Computed values

Crystal & Case & Method & Remark & Result \\
\hline
the reaction Al(CH3CH(CH2)CH3)2(dmap)* → Al(CH3CH(CH2)CH3)2* + dmap* on Al-terminated NiAl(100) & dmap: 1-dimethylamino-2-propoxide & rev-vdW-DF2 & this method puts whole depositions too far uphill & Δ_rE for separately adsorbed species -0.09 eV \\
the reaction SiBr2Cl2* → SiBr2Cl* + Cl* on Si-terminated HfSi(210) (axes b < c < a) & - & optB88-vdW//rev-vdW-DF2 & not checked against measurements & Δ_rE for separately adsorbed species -2.38 eV \\
clean AlN(0001) with a 2×2 Al-adatom reconstruction & reaction HCl(g) → Cl* + H* (dissociative adsorption; Cl goes to the Al rest atom and H to the Al adatom) at an adatom and the nearest rest atom (bare Al and bare Al), cell cross-section 1.00 nm² parallel to the surface & RPBE//r2SCAN+rVV10 & not checked against measurements & energy of the product relative to the separated reactants -2.26 eV \\
elementary step CH3C(CH2)CH2* → CH3C(CH)CH2* + H* on the Al/Cu-terminated η2-CuAl(001) surface, with cell axes ordered b < c < a & - & rev-vdW-DF2 & not checked against measurements & Δ_rE for separately adsorbed species 0.43 eV \\
HCOOH* + I* → HCOO* + HI* on Mo(321) predosed to 5.4 I per nm² & 1.11 nm² of surface per periodic cell & r2SCAN+rVV10//rev-vdW-DF2 & not checked against measurements; the layer rearranges into a higher form than its reference, and a lower one may exist & Δ_rE for separately adsorbed species 0.60 eV \\
the reaction CH3C(O)CHC(CH2)O* → CH2C(O)CHC(CH2)O* + H* on Rh(100) & - & RPBE//rev-vdW-DF2 & not checked against measurements & Δ_rE for separately adsorbed species -0.29 eV \\
the reaction Al(CH3)3* → Al(CH3)2* + CH3* on Al/Co-terminated CoAl(110) precovered with 3.3 CH2CHCH2 per nm² & 0.91 nm² cell & RPBE//rev-vdW-DF2 & this method puts whole depositions too far uphill & Δ_rE for separately adsorbed species -1.14 eV \\
cyclo[C(CH3)(SiI)CHCHCHCH]* → (MeCp)* + SiI* on the Sc/Si-terminated ScSi(010) surface (c < a < b setting) & - & optB88-vdW//rev-vdW-DF2 & not checked against measurements & Δ_rE for separately adsorbed species -3.16 eV \\
the reaction CH2CNH* → CHCNH* + H* on Pt(111) & - & RPBE//rev-vdW-DF2 & not checked against measurements & Δ_rE for separately adsorbed species -0.11 eV \\
Hf(NH3)F* dissociation to Hf(NH3)* + F* on the HfN(100) surface exposing both Hf and N & - & RPBE//rev-vdW-DF2 & this method puts whole depositions too far uphill & Δ_rE for separately adsorbed species 0.40 eV \\
otherwise clean Ge(001)-2×1 & reaction GeCl3* → GeCl2* + Cl* (decomposition of an adsorbed fragment; the group's Cl moves to a surface Ge atom that is two bonds from its site, and its Ge atom bonds to a surface Ge atom that is two bonds from its site) at the two atoms of one dimer (Ge-GeCl3 and Ge-Cl), 2.56 nm² cell & RPBE//r2SCAN+rVV10 & not checked against measurements & reaction energy to the product, at the best site found -0.35 eV \\
non-crystalline CaMgSi2O6 & reaction Ca-O + NH3 → Ca-NH2 + H-O of one molecule with one Ca-O bond, lowest value found among bonds of this type & r2SCAN on r2SCAN+rVV10 geometries & the same calculation in r2SCAN+rVV10 missed its lab check on reaction energies; a learned potential made the glass; the search is unsure in glasses with a metal; the attacked bond doesn't fully break & reaction energy relative to the gas-phase molecule and the pristine glass (negative = exothermic) 0.70 eV \\
reaction of adsorbed Si3H8 with adsorbed bromine to form adsorbed SiH3SiH2SiH2 and adsorbed HBr on Mo/Si-terminated tetragonal MoSi2(110) & - & r2SCAN+rVV10//rev-vdW-DF2 & not checked against measurements; an adsorbate has partly split; a bond is so stretched that an adsorbate may be little more than its pieces & Δ_rE for separately adsorbed species 1.09 eV \\
reaction TaCp(CO)4* + H* → Ta(CO)4* + CpH* on N-terminated ε-TaN(10-11) & - & RPBE//rev-vdW-DF2 & this method puts whole depositions too far uphill & Δ_rE for separately adsorbed species -1.18 eV \\
loss of one ligand from Ir(acac)2* to give Ir(acac)* + acac* on Ir(100) & acac: acetylacetonate & r2SCAN+rVV10//rev-vdW-DF2 & this method puts whole depositions too far uphill & Δ_rE for separately adsorbed species -0.44 eV \\
elementary step CHNH2* → NH2* + CH* on RuAl(110) with mixed Al/Ru termination & - & r2SCAN+rVV10//rev-vdW-DF2 & not checked against measurements; the slab's lower magnetic state isn't used & Δ_rE for separately adsorbed species -0.82 eV \\